Crystal; Space group; System; Functional; Result
TiRb4Se4; P-43m; neutral Rb vacancy (VRb), supercell of 36 atoms; PBEsol; "net spin magnetic moment per cell 0.996 μ_B; highest spin magnetic moment among all atomic sites 0.133 μ_B"
gallium oxide; -; (0001) slab, ~9 Å thick, outermost Ga replaced by In; HSE06@PBE; calculated Eg^dir 3.256 eV
cubic ruthenium ditelluride; -; (001)-oriented surface, t_film = 9.6 Å; r2SCAN; ionization potential (IP) 4.92 eV
Ti3ZrO8; Cmmm; (010)-oriented surface, t_film = 9.8 Å; PBE; CBM depth below vacuum 5.36 eV
Na4SiGeS5O; Cm; -; SevenNet-l3i5 (machine-learned potential); volume per atom 23.4 Å³ per atom
K2Ga3; I4/mmm; neutral Ga vacancy (4-fold site), 30-atom cell; r2SCAN; "avg. 1NN radial relaxation around the defect (+ outward, − inward) -0.128 Å; largest displacement magnitude among host-lattice atoms 0.208 Å"
Ni2CaGe2; I4/mmm; (100)-oriented surface, t_film = 8.1 Å; PBEsol; "⟨dNN⟩ 2.434 Å; slab thickness between the outermost nuclei 6.466 Å; minimum nearest-neighbour distance 2.288 Å"
3R-MoSSe; R3m; 2D form, number of layers: 3; optB86b-vdW; calculated Eg^dir 0.637 eV
Fe5MnSe6; P-3m1; Se-site Sb (SbSe) (site 2 of 3), 1/18 substitution; HSE06; "net spin magnetic moment per cell 34 μ_B; highest spin magnetic moment among all atomic sites 4.099 μ_B"
CoSc3C4; Immm; (010)-oriented surface, t_film = 8.6 Å; PET-OMat-S (machine-learned potential); surface energy per unit area 2.07 J/m2
Ba4ICl7; Pm; -; PET-OMAD-S (machine-learned potential); volume per atom 29.7 Å³ per atom
BeNaAs; P6_3/mmc; Na-site Cd (CdNa), 25% Cd-doped; PBEsol; "cell parameter a 3.811 Å; cell length c 8.802 Å; average distance from the dopant site to its 12 nearest neighbors 3.009 Å; change in average atomic volume -0.781 %"